polar orthorhombic (Pca21) Hf0.5Zr0.5O2 with Sn on 6.25% of the cation sites, film orientation (111), biaxial strain 0%, one Hf15Zr15Sn2O64 SQS, switching path: uniform, via tetragonal by DFT-LDA (remark: the same calculation in r2SCAN+rVV10 missed its lab check; real films switch at far lower fields) → intrinsic coercive field from max. dE/dP along the path, forward switching 14.1 MV/cm, intrinsic Ec from the steepest slope of the path (backward) 14.2 MV/cm
Sc- and W-codoped o-HfO2 (Pca2₁), Sc at 6.25% and W at 3.12% of the cation sublattice, zero stress, single Hf29Sc2WO64 SQS, homogeneous polarization switching via the tetragonal phase by DFT (PBEsol) (remark: the same calculation in r2SCAN+rVV10 missed its lab check; real films switch at far lower fields) → intrinsic coercive field from max. dE/dP along the path, forward switching 16.6 MV/cm, intrinsic Ec from the steepest slope of the path (backward) 16.9 MV/cm
Pca2₁ HfO2 with 6.25% In on cation sites, compensated by vacancies on 1.56% of O sites, film orientation (111), biaxial strain 0%, one Hf30In2O63 SQS, switching path: uniform, via tetragonal by r²SCAN+rVV10 (remark: this method missed its lab check; real films switch at far lower fields) → intrinsic coercive field from max. dE/dP along the path, forward switching 16.0 MV/cm, intrinsic Ec from the steepest slope of the path (backward) 16.6 MV/cm
wurtzite GaN co-doped with Zn (8.33% of cation sites) and Ti (8.33% of cation sites), (0001) film with εxx = εyy = 0% in the film plane, one Ga40Zn4Ti4N48 SQS supercell, all dipoles reversed together via the layered hexagonal structure by r2SCAN meta-GGA (remark: the same calculation in r2SCAN+rVV10 missed its lab check; real films switch at far lower fields) → intrinsic coercive field from max. dE/dP along the path, forward switching 37.2 MV/cm, intrinsic Ec from the steepest slope of the path (backward) 36.6 MV/cm
polar orthorhombic (Pca21) HfO2 with Sn on 6.25% of the cation sites, (001) film with εxx = εyy = -2% in the film plane, one Hf30Sn2O64 SQS supercell, homogeneous reversal, former spacer layers carrying the polarization afterwards and former polar layers acting as spacers by DFT (PBEsol) (remark: the same calculation in r2SCAN+rVV10 missed its lab check; real films switch at far lower fields) → intrinsic coercive field from max. dE/dP along the path, forward switching 19.5 MV/cm, intrinsic Ec from the steepest slope of the path (backward) 19.5 MV/cm
HfO2:(Al,H) in the polar Pca2₁ phase, 3.12% cation-site Al and 1.56% anion-site H, unstressed, one Hf31AlO63H SQS, uniform polarization inversion, SA-type oxygen displacement across the cation planes, Pbcm structure on the path by r2SCAN meta-GGA (remark: the same calculation in r2SCAN+rVV10 missed its lab check; real films switch at far lower fields) → intrinsic coercive field from max. dE/dP along the path, forward switching 19.7 MV/cm, intrinsic Ec from the steepest slope of the path (backward) 15.6 MV/cm
polar orthorhombic (Pca21) HfO2 with Sr on 3.12% of the cation sites and W on 3.12% of the cation sites, stress-free, one quasi-random Hf30SrWO64 cell, uniform polarization reversal through the tetragonal structure by DFT (PBEsol) (remark: the same calculation in r2SCAN+rVV10 missed its lab check; probably an upper bound; the tetragonal structure is distorted; real films switch at far lower fields) → intrinsic coercive field from max. dE/dP along the path, forward switching 13.2 MV/cm, intrinsic Ec from the steepest slope of the path (backward) 15.1 MV/cm
wurtzite GaN co-doped with Mg (16.7% of cation sites) and Ti (16.7% of cation sites), (0001) film with εxx = εyy = -2% in the film plane, one Ga32Mg8Ti8N48 SQS supercell, all dipoles reversed together via the layered hexagonal structure by r²SCAN+rVV10 (remark: this method missed its lab check; real films switch at far lower fields) → intrinsic coercive field from max. dE/dP along the path, forward switching 38.3 MV/cm, intrinsic Ec from the steepest slope of the path (backward) 37.6 MV/cm
polar Pca2₁ ZrO2 with anion-site N at 3.12% and charge-compensating O vacancies at 1.56% of the O sites, (111) orientation, 0% equibiaxial strain, Zr32O61N2 simulation cell, homogeneous switching through the tetragonal (T) phase by DFT (PBEsol) (remark: the same calculation in r2SCAN+rVV10 missed its lab check; real films switch at far lower fields) → intrinsic coercive field from max. dE/dP along the path, forward switching 9.3 MV/cm, intrinsic Ec from the steepest slope of the path (backward) 6.6 MV/cm
wurtzite AlN with Ca on 16.7% of the cation sites and Hf on 16.7% of the cation sites, (0001) film at +1% biaxial strain, one quasi-random Al32Ca8Hf8N48 cell, uniform polarization reversal through the layered hexagonal structure by DFT-LDA (remark: the same calculation in r2SCAN+rVV10 missed its lab check; real films switch at far lower fields) → intrinsic coercive field from max. dE/dP along the path, forward switching 21.3 MV/cm, intrinsic Ec from the steepest slope of the path (backward) 21.4 MV/cm
Pca2₁ HfO2 with 3.12% Be on cation sites, compensated by vacancies on 1.56% of O sites, (111) thin film, in-plane biaxial strain -2%, one Hf31BeO63 quasirandom supercell, homogeneous ferroelectric switching along the Pbcm path in which O²⁻ penetrates the cation planes by DFT-LDA (remark: the same calculation in r2SCAN+rVV10 missed its lab check; real films switch at far lower fields) → intrinsic coercive field from max. dE/dP along the path, forward switching 22.4 MV/cm, intrinsic Ec from the steepest slope of the path (backward) 17.6 MV/cm
Sc- and V-codoped o-HfO2 (Pca2₁), Sc at 6.25% and V at 6.25% of the cation sublattice, stress-free, one SQS (Hf28Sc2V2O64), homogeneous switching, polar layers become spacers and spacers become polar by DFT-LDA (remark: the same calculation in r2SCAN+rVV10 missed its lab check; another path to the same state is lower; real films switch at far lower fields) → intrinsic coercive field from max. dE/dP along the path, forward switching 15.8 MV/cm, intrinsic Ec from the steepest slope of the path (backward) 16.1 MV/cm
polar Pca21 HfO2 containing 6.25 Sr atoms per 100 cation sites and 3.12 compensating vacancies per 100 O sites (dopants successively filling adjacent cation sheets normal to [001]), uniform P → −P switching, O through the cation planes via Pbcm, unstressed Hf30Sr2O62 cell by r²SCAN+rVV10 (remark: this method missed its lab check; real films switch at far lower fields) → intrinsic coercive field from max. dE/dP along the path, forward switching 19.2 MV/cm, intrinsic Ec from the steepest slope of the path (backward) 19.2 MV/cm
ZrO2:(La,Cl) in the polar Pca2₁ phase, 3.12% cation-site La and 1.56% anion-site Cl, unstressed, one Zr31LaO63Cl SQS, uniform polarization inversion, SA-type oxygen displacement across the cation planes, Pbcm structure on the path by r2SCAN meta-GGA (remark: the same calculation in r2SCAN+rVV10 missed its lab check; real films switch at far lower fields) → intrinsic coercive field from max. dE/dP along the path, forward switching 14.6 MV/cm, intrinsic Ec from the steepest slope of the path (backward) 13.5 MV/cm
Pca2₁ HfO2 with 6.25% Gd on cation sites, compensated by vacancies on 1.56% of O sites, (111) thin film, in-plane biaxial strain 0%, one Hf30Gd2O63 quasirandom supercell, homogeneous ferroelectric switching along the Pbcm path in which O²⁻ penetrates the cation planes by DFT (PBEsol) (remark: the same calculation in r2SCAN+rVV10 missed its lab check; real films switch at far lower fields) → intrinsic coercive field from max. dE/dP along the path, forward switching 18.8 MV/cm, intrinsic Ec from the steepest slope of the path (backward) 18.5 MV/cm
Hf0.5Zr0.5O2:(Sc,F) in the polar Pca2₁ phase, 3.12% cation-site Sc and 1.56% anion-site F, stress-free, one SQS (Zr16Hf15ScO63F), homogeneous switching, polar layers become spacers and spacers become polar by r2SCAN meta-GGA (remark: the same calculation in r2SCAN+rVV10 missed its lab check; another path to the same state is lower; real films switch at far lower fields) → intrinsic coercive field from max. dE/dP along the path, forward switching 14.3 MV/cm, intrinsic Ec from the steepest slope of the path (backward) 12.2 MV/cm
wurtzite-type AlN containing O at 6.25% of anion sites and charge-balancing cation vacancies at 2.08% of cation sites, (0001) film at +3% biaxial strain, Al47N45O3 cell, uniform polarization reversal through the layered hexagonal structure by r2SCAN meta-GGA (remark: the same calculation in r2SCAN+rVV10 missed its lab check; real films switch at far lower fields) → intrinsic coercive field from max. dE/dP along the path, forward switching 24.4 MV/cm, intrinsic Ec from the steepest slope of the path (backward) 24.2 MV/cm
HfO2:(Y,H) in the polar Pca2₁ phase, 6.25% cation-site Y and 3.12% anion-site H, unstressed, one Hf30Y2O62H2 SQS, uniform polarization inversion, SA-type oxygen displacement across the cation planes, Pbcm structure on the path by r²SCAN+rVV10 (remark: this method missed its lab check; real films switch at far lower fields) → intrinsic coercive field from max. dE/dP along the path, forward switching 16.7 MV/cm, intrinsic Ec from the steepest slope of the path (backward) 16.7 MV/cm
wurtzite AlN co-doped with Mg (8.33% of cation sites) and Sn (8.33% of cation sites), zero pressure, single Al40Mg4Sn4N48 SQS realization, uniform (no nucleation or domain walls) switching through the layered hexagonal structure by DFT (PBEsol) (remark: the same calculation in r2SCAN+rVV10 missed its lab check; real films switch at far lower fields) → intrinsic coercive field from max. dE/dP along the path, forward switching 24.0 MV/cm, intrinsic Ec from the steepest slope of the path (backward) 23.5 MV/cm
Sr- and Nb-codoped o-HfO2 (Pca2₁), Sr at 3.12% and Nb at 6.25% of the cation sublattice, zero stress, single Hf29Nb2SrO64 SQS, homogeneous polarization switching via the tetragonal phase by r²SCAN+rVV10 (remark: this method missed its lab check; real films switch at far lower fields) → intrinsic coercive field from max. dE/dP along the path, forward switching 15.3 MV/cm, intrinsic Ec from the steepest slope of the path (backward) 15.1 MV/cm
Al- and Ta-codoped o-ZrO2 (Pca2₁), Al at 6.25% and Ta at 6.25% of the cation sublattice, film orientation (001), biaxial strain -2%, one Zr28Al2Ta2O64 SQS, switching path: uniform, via tetragonal by r²SCAN+rVV10 (remark: this method missed its lab check; real films switch at far lower fields) → intrinsic coercive field from max. dE/dP along the path, forward switching 8.8 MV/cm, intrinsic Ec from the steepest slope of the path (backward) 10.9 MV/cm
polar orthorhombic (Pca21) ZrO2 with La on 3.12% of the cation sites and H on 1.56% of the anion sites, stress-free, one quasi-random Zr31LaO63H cell, uniform polarization reversal with the polar and spacer layers swapping roles by r²SCAN+rVV10 (remark: this method missed its lab check; real films switch at far lower fields) → intrinsic coercive field from max. dE/dP along the path, forward switching 9.9 MV/cm, intrinsic Ec from the steepest slope of the path (backward) 9.1 MV/cm
Pca2₁ Hf0.5Zr0.5O2 with 6.25% Er on cation sites, compensated by vacancies on 1.56% of O sites, (111) film with εxx = εyy = -2% in the film plane, one Hf15Zr15Er2O63 SQS supercell, homogeneous reversal, former spacer layers carrying the polarization afterwards and former polar layers acting as spacers by DFT (PBEsol) (remark: the same calculation in r2SCAN+rVV10 missed its lab check; real films switch at far lower fields) → intrinsic coercive field from max. dE/dP along the path, forward switching 8.3 MV/cm, intrinsic Ec from the steepest slope of the path (backward) 6.8 MV/cm
wurtzite GaN with Dy on 4.17% of the cation sites, stress-free, one quasi-random Ga46Dy2N48 cell, uniform polarization reversal through the layered hexagonal structure by r²SCAN+rVV10 (remark: this method missed its lab check; real films switch at far lower fields) → intrinsic coercive field from max. dE/dP along the path, forward switching 38.9 MV/cm, intrinsic Ec from the steepest slope of the path (backward) 38.9 MV/cm
Pca2₁ ZrO2 with 6.25% Lu on cation sites, compensated by vacancies on 1.56% of O sites, (111) film with εxx = εyy = 0% in the film plane, one Zr30Lu2O63 SQS supercell, homogeneous reversal, former spacer layers carrying the polarization afterwards and former polar layers acting as spacers by DFT (PBEsol) (remark: the same calculation in r2SCAN+rVV10 missed its lab check; real films switch at far lower fields) → intrinsic coercive field from max. dE/dP along the path, forward switching 7.8 MV/cm, intrinsic Ec from the steepest slope of the path (backward) 6.7 MV/cm
polar orthorhombic (Pca21) HfO2 with Gd on 12.5% of the cation sites, Si on 6.25% of the cation sites and compensating vacancies on 3.12% of the O sites, stress-free, one quasi-random Hf26Gd4Si2O62 cell, uniform polarization reversal with oxygen crossing the cation planes, through Pbcm by DFT (PBEsol) (remark: the same calculation in r2SCAN+rVV10 missed its lab check; the polar phase is strongly distorted; real films switch at far lower fields) → intrinsic coercive field from max. dE/dP along the path, forward switching 21.1 MV/cm, intrinsic Ec from the steepest slope of the path (backward) 29.1 MV/cm
polar orthorhombic (Pca21) ZrO2 with Ga on 6.25% of the cation sites and compensating vacancies on 1.56% of the O sites, (001) film at +1% biaxial strain, one quasi-random Zr30Ga2O63 cell, uniform polarization reversal with oxygen crossing the cation planes, through Pbcm by DFT (PBEsol) (remark: the same calculation in r2SCAN+rVV10 missed its lab check; real films switch at far lower fields) → intrinsic coercive field from max. dE/dP along the path, forward switching 15.6 MV/cm, intrinsic Ec from the steepest slope of the path (backward) 13.6 MV/cm
La- and Ta-codoped o-Hf0.5Zr0.5O2 (Pca2₁), La at 6.25% and Ta at 6.25% of the cation sublattice, film orientation (001), biaxial strain -2%, one Hf14Zr14La2Ta2O64 SQS, switching path: uniform, via tetragonal by DFT (PBEsol) (remark: the same calculation in r2SCAN+rVV10 missed its lab check; real films switch at far lower fields) → intrinsic coercive field from max. dE/dP along the path, forward switching 9.9 MV/cm, intrinsic Ec from the steepest slope of the path (backward) 10.6 MV/cm